Nb₂Ta₂Li₃NaO₁₂ (Cm) by GGA-PBE => E_mix (ref. Li₂TaNbO₆ and Na₂TaNbO₆, both Amm2) 3.937 meV atom⁻¹
NbTaLiNaO₆ (Cm) by WC (remark: doubtful: it includes the strain energy of another functional's geometry) => E_mix (ref. Li₂TaNbO₆ and Na₂TaNbO₆, both Amm2) 2.839 meV atom⁻¹